We ran r2SCAN molecular dynamics on one impact of a neutral 25 eV Ar atom on Si(100)-(2×1), with one H on each dimer atom, after adding 2.5 HCl per nm² (incident at 90° to the surface plane, undeflected path 0.89 Å from H and 0.40 Å from Si, respectively 0.8 and 2.1 Å beneath the highest host atom, depth positive below that atom, target temperature 0 K) (remark: one trajectory, not a mean) and found that its depth coordinate of the projectile at time 1.2 fs is -2.11 Å, its depth coordinate of the projectile at time 7.1 fs is -1.46 Å, its depth coordinate of the projectile at time 13.1 fs is -0.81 Å, its depth coordinate of the projectile at time 19 fs is -0.18 Å, its depth coordinate of the projectile at time 25.6 fs is 0.46 Å and its depth coordinate of the projectile at time 31.2 fs is 0.91 Å.
When a substitutional Ru impurity at the Si site in NiSi2 (#225) is calculated with PBEsol on r2SCAN geometries (remark: not checked against measurements), the dissolution energy of Ru with elemental bulk Ru and Si as reference states is 0.07 eV.
When a substitutional Re impurity at the Al site in α-Al2O3 (#167) (total spin moment of 1 μB in the +3 charge state and 2 μB in the +2 charge state) is calculated with DD-r2SCAN + one-dimensional multiphonon theory with HSE06 coupling (remark: the carrier changes its orbital on the way; from an extrapolated curve; the repulsion is overstated; such values missed their lab check badly, and real capture can be far faster), the hole capture cross section by direct multiphonon emission at 300 K for the defect in charge state +2 is 5.1e-22 cm².
We ran r2SCAN+rVV10 on a short-circuited TiN(111)/Al0.67Sc0.33N(0001)/TiN(111) capacitor with a wurtzite film and Ti-terminated electrodes (8 cation planes thick, ordered alloy with zigzag chains of the rarer cation, rock-salt TiN strained to fit the film, abrupt single-domain model, with 1 N removed and 1 O added for each outermost cation at its top interface, polarized toward the top interface) (remark: not checked against measurements; the electrode is strained by up to 5.6%; a band edge is near the Fermi level in r2SCAN+rVV10, so carriers may spill into the film) and found that its polarisation perpendicular to the film for its central atomic structure at E = 0, relative to the h-BN-like layered phase is 102.7 μC/cm² and its D (mid-film) is 101.5 μC/cm².
We ran r2SCAN with semicore states on an O atom (bonded to 2 In, 1 Ga and 1 Zn at 1.93 to 2.40 Å) in amorphous In-Ga-Zn oxide (In:Ga:Zn = 2:3:1) (defect-free, quenched sample 7) (remark: such values missed their lab check; a learned potential made the glass) and found that its NQCC C_Q for ¹⁷O is -2.26 MHz.
We ran r2SCAN with HSE06 band edges on a substitutional Zr impurity at the Al site in Ga7AlAs8 (#216) (alloy with ordered site occupancies) (remark: spin-orbit coupling matters here, and is left out; less sure for a partly filled d or f shell; this method missed its lab check) and found that its charge-state transition level (0/+) referenced to the VBM is 1.12 eV and its charge-state transition level (0/+) under the CBM is 0.36 eV.
When a Zr atom (in C12H29O4Zr; bonded to 4 O, and to 2 O of the surface) of reacted Zr(OiPr)4 (turned into C12H29O4Zr (with H from the slab, on O)) on α-cristobalite SiO2(101) with 4.9 single silanols per nm² (coverage 0.61 per nm²) is calculated with HSE06 ΔSCF on r2SCAN+rVV10 geometries (remark: not checked against measurements; other products may be lower; less sure for a transition metal in a compound), the core-level Zr 3d5/2 binding-energy shift (relative to Zr bonded to 4 O in gaseous Zr(OiPr)4) is 0.08 eV.
When the recoil ejection of Br from the surface of amorphous HfO2 with 6.7 OH per nm², then modified (OH replaced by Br: 0.8 per nm²) (kick along the outward normal to the Br atom, which has 1 Br-Hf bond to the surface and is outermost, 1.19 nm² cell at 0 K) is calculated with r2SCAN+rVV10 on r2SCAN geometries (remark: not checked against measurements; a learned potential made the glass), the rigid dissociation energy for loss of neutral Br (no atoms relaxed) is 5.36 eV.
We ran r2SCAN+rVV10 with HSE06 band edges on Ga on Mo's site in 2H-MoTe2 (P63/mmc) (remark: this method missed its lab check) and found that its highest stable charge state is 1 e.
We ran DD-PBE0 on HSE06 geometries on Rh in an interstitial position in GaN (charge +1, spin 1, about C3v symmetry, nucleus: Ga with 4 N at 1.84 to 2.13 Å and 1 Rh at 2.30 Å, 2.3 Å from the atom with the most spin, mean of 3 alike) and found that its ⁶⁹Ga quadrupole coupling constant is -60.4 MHz and its N↑ − N↓ in the atom's Voronoi cell is -0.006 electrons.
We ran r2SCAN with semicore states on a Ga atom (bonded to 4 O at 1.81 to 1.91 Å) in amorphous In-Ga-Zn-O (In:Ga:Zn = 3:2:1) (defect-free, melt-quenched sample 3) (remark: such values missed their lab check; a learned potential made the glass) and found that its ⁷¹Ga NMR quadrupolar coupling parameter C_Q is 24.0 MHz.
When Ni on the Al site at the coincidence interface between Al3Sc(111) and O-terminated α-quartz SiO2(0001) (interfacial solute density of one atom per 0.87 nm², 3:4 surface cells in coincidence at 30°, SiO2 side strained by 1.7% and 1.7%) is calculated with DFT (r2SCAN) (remark: not checked against measurements; an idealized interface, with no sites tried inside the SiO2; the partner has distorted; a lower structure may exist; the solute relaxes over 1 Å off that site), the segregation energy at the most stable site, relative to a substitutional site in bulk Al3Sc (negative = favorable segregation) is -1.32 eV.
We ran DFT (r2SCAN) on Ru replacing Ti at the Si-terminated 3C-SiC(111)/C54 TiSi2(001) coincidence interface (solute density one per 0.59 nm², 3:7 coincidence cell, 10.7° rotation, SiC strained by 1.6% and 1%, cell setting with a shortest and c longest) (remark: not checked against measurements; an idealized interface, with no sites tried inside the SiC) and found that its segregation energy at the most stable site, relative to a substitutional site in bulk TiSi2 (negative = favorable segregation) is -0.90 eV.
When an ordered monolayer of the thiol C6HF5S (R-SH → RS* + ½ H2, R = pentafluorophenyl) on bare Al(111) is calculated with rev-vdW-DF2 (remark: not checked against measurements; a thicker slab binds a little more weakly; a small difference, which magnifies errors), the ΔE per added molecule (2.90 → 3.63 molecules/nm², ΔE < 0 favorable) is -1.1 eV and the ΔE per added molecule (3.63 → 4.15 molecules/nm², ΔE < 0 favorable) is -0.5 eV.
We ran harmonic transition-state theory on rev-vdW-DF2 on *Si3H8 + *Br → *SiH3SiH2SiH2 + *HBr on tetragonal WSi2(112), Si-terminated, with 6.4 Br/nm² preadsorbed (surface cell area 1.24 nm²) (remark: this method missed its lab check on clean surfaces' barriers; the surface itself rearranges; the layer rearranges into a lower form than its reference; the layer has a lower arrangement that the search missed; the barrier may be too high, as the path starts above the reactants' lowest state; the layer rearranges into a higher form than its reference, and a lower one may exist) and found that its 300 °C reverse rate constant per site at unit coverages, log10(k/s⁻¹) is 4.6.
We ran PBEsol ΔSCF on r2SCAN+rVV10 geometries on a surface Au atom (bonded to 9 Au, and to N of the adsorbate; 0.2 Å above the adsorbate-free surface's top heavy atom; one of 2 alike) beside the adsorbed product of the step SiMe3(NMe2) → SiMe3* + NMe2* on bare Au(111) (coverage 0.86 per nm²) (remark: its lab check passed, but had no case like this; the real surface's full reconstruction is left out; the product may have lower forms) and found that its Au 4f7/2 core-level binding energy relative to E_F (calibrated against one experimental peak) is 83.49 eV and its ΔBE(Au 4f7/2) vs. the substrate peak is -0.45 eV.
We ran LAK on r2SCAN geometries on an O atom (bonded to 3 In and 1 Ga at 1.85 to 2.26 Å) in amorphous oxide of In and Ga in the atomic ratio 1:5 (defect-free, melt-quenched sample 3) (remark: such values missed their lab check; a learned potential made the glass) and found that its NQCC C_Q for ¹⁷O is -1.57 MHz.
We ran DFT-PBEsol on Mo diffusion along the Σ7 (21-30)[0001] symmetric tilt grain boundary in hcp Ru (remark: the same calculation in r2SCAN missed its lab check) and found that its Q ∥ [4-510] (incl. any defect formation) is 4.01 eV.
We ran r2SCAN+rVV10 on SnS2 (#164) (1T, tensile strain along [10-10] with all other stresses allowed to relax) and found that its effective elastic modulus of the slowest sound wave at tensile strain ε = 10% is 9.4 GPa and its effective elastic modulus of the slowest sound wave at tensile strain ε = 12.5% is 8.6 GPa.
We ran r2SCAN+rVV10//rev-vdW-DF2 on SiH2CH3 adsorbed on Si-terminated NbSi2(10-12) precovered with 3.9 N(CH3)2 per nm² (1.53 nm² cell) (remark: the same calculation in rev-vdW-DF2 missed its lab check on clean surfaces; the surface itself rearranges) and found that its formation energy relative to CH4(g), SiH4(g) and H2(g) is -0.44 eV and its adsorption energy difference from the bare surface (positive if weaker) is 0.44 eV.
When interstitial O in wurtzite ZnO (P63mc) (net spin 1 μB at charge +1 and 0 μB at charge 0) is calculated with HISS (remark: such values missed their lab check), the ΔE_rel at q = +1, initial geometry q = 0 is 1.21 eV, the Huang–Rhys factor S for relaxation in charge state +1 from the geometry of charge state 0 is 34, the effective vibrational quantum ħΩ at charge +1 along the generalized coordinate Q between charge states +1 and 0 is 32 meV, the ΔE_rel at q = 0, initial geometry q = +1 is 1.47 eV, the Huang–Rhys factor S for relaxation in charge state 0 from the geometry of charge state +1 is 37 and the effective vibrational quantum ħΩ at charge 0 along the generalized coordinate Q between charge states +1 and 0 is 37 meV.
We ran r2SCAN ΔSCF on HSE06 geometries on a Si atom (bonded to 2 N at 1.78 to 1.82 Å and 2 C at 1.92 to 1.95 Å; 2.5 Å from the defect's centre; 1.3 Å into the 4H-SiC from the interface at the C face (000-1) of 4H-SiC) at an O vacancy (charge 0; 0.6 Å into the amorphous SiO2 from the interface at the C face (000-1) of 4H-SiC) in a stack of SiO2/4H-SiC structure (polar faces) after nitridation (remark: atoms' shifts narrowly missed their lab check; one small model of the interface; a lower structure may be missing; the frozen core made Si's shifts 12% too large in test molecules) and found that its Si 2p core-level shift relative to the mean binding energy inside defect-free 4H-SiC is 1.29 eV.
We ran one-shot HSE06 on r2SCAN+rVV10 orbitals and geometries on a vacuum-separated HfO2 (001) slab containing 6 cation planes and constructed from the non-centrosymmetric orthorhombic structure (space group Pca2_1) (polar axis c, 1×2 cell, 2 OH⁻ on the positive face and 2 H⁺ on the negative face, co-doped with 1 Al for Hf and 1 F for O per 52 Å² cell, dopants in the middle layers) (remark: not checked against measurements; includes a rearrangement of a face) and found that its solution energy per aluminium atom from corundum and HF, releasing monoclinic HfO2 and H2O is -0.356 eV per Al.
We ran RPBE on TiAl (P4/mmm) (L10 structure, under a constant hydrostatic tension of 2 GPa) and found that its cell length a is 4.049 Å and its c is 4.131 Å.
When an Al–F defect pair (Al_Sc–F_O) in cubic Sc2O3 (charge -1, on the Sc site with 6 O at 2.12 Å, atom: F with 1 Al at 1.94 Å, 3 Sc at 2.19 to 2.32 Å and 1 O at 2.49 Å, part of the defect) is calculated with HSE06 ΔSCF on r2SCAN geometries (remark: such values missed their lab check, which had only other elements), the F 1s core-level binding energy shift relative to substitutional F on the O site in charge state +1 is -0.94 eV.
When the recoil ejection of AlF from the surface of AlN(0001), with three F for every four top Al atoms (kick along the outward normal to the group AlF as a whole with ligands that it shared with its neighbours, which has 3 Al-N and 1 F-Al bonds to the surface and whose Al lies 1.81 Å below the highest atom, 1.00 nm² cell at 0 K) is calculated with DFT (r2SCAN), the mean Bader charge ⟨q_N⟩ of its bonding partners before the recoil is -2.36 e.
When Si–Si bond scission by HF2⁻ in water for the silicon model cluster Si(SiH3)(OH)2–SiH3 (etchant at 1 mol/L, no additional explicit waters, associative path) is calculated with DLPNO-CCSD(T)/CBS//B3LYP-D4 plus ωB97M-V/SMD solvation (remark: this method missed its lab check; with so few waters the barrier may be far off), the Gibbs free energy barrier at 25 °C (largest rise from the reactants or any preceding minimum) is 34.7 kJ mol⁻¹ and the log10(k_Eyring/s⁻¹) per bond at 25 °C with 1 mol/L etchant is 6.7.
We ran DFT (r2SCAN) on an In atom (bonded to 5 O; 2.76 Å from the defect) at interstitial H (charge -1; as H on metal; nearest metals In at 1.8 Å, In at 2.8 Å, Zn at 2.9 Å, Ga at 3.2 Å and In at 3.2 Å) in amorphous In-Ga-Zn-O (In:Ga:Zn = 10:1:1) (remark: such values missed their lab check, which had only other elements; a learned potential made the glass; usually not the lowest form at this charge; includes a lasting rearrangement of the glass) and found that its ¹¹⁵In NMR quadrupolar coupling parameter C_Q is 246 MHz and its electric field gradient asymmetry parameter is 0.81.
When CH2C* dissociation into CH2* and C* on the Al-terminated NiAl(100) surface is calculated with RPBE//rev-vdW-DF2, the energy barrier for the surface reaction from the adsorbed initial state is 1.47 eV.
When a Ge atom (bonded to 3 Ge at 2.53 to 2.64 Å; 0.0 Å from the defect's centre; 0.5 Å into the Ge from the interface) at a Ge dangling bond (backed by three Ge) (charge -1; 0.5 Å into the Ge from the interface) in a stack of nitrided GeO2 on Ge(001) is calculated with r2SCAN ΔSCF on HSE06 geometries (remark: atoms' shifts narrowly missed their lab check; one small model of the interface), the Ge 2p chemical shift relative to the same atom in the absence of the defect is -0.96 eV.
When an unsupported 1.3-nm-thick nanosheet with (110) faces, made of Al3Sc (#221) (9-atomic-layer slab, Al termination on both surfaces, ordered Cl overlayer adsorbed on the upper one at a coverage of 4.2 atoms/nm², 300 K, current ∥ [1-10]) is calculated with PBEsol on rescaled r2SCAN geometries (remark: not checked against measurements), the width-normalized ballistic conductance at ΔE_F = -0.2 eV is 8.00 G₀/nm, the width-normalized ballistic conductance at ΔE_F = -0.1 eV is 8.07 G₀/nm, the width-normalized ballistic conductance at ΔE_F = +0.1 eV is 7.61 G₀/nm and the width-normalized ballistic conductance at ΔE_F = +0.2 eV is 7.16 G₀/nm.
We ran DFT-PBEsol on the band of the Hf-O stretch of OH bonded to Ga and Hf (one mode per cell) at the reacting site after the step O-H* + HfCl4 → O-HfCl3* + HCl on amorphous InGaZnO4 with 6.9 OH per nm² (1.2 nm² cell) (remark: not checked against measurements; one small patch, and a learned potential made the glass; the product may have lower forms; rough, from few k-points) and found that its absolute IR intensity A per cell (E ∥ surface, both directions summed) is 38 km/mol.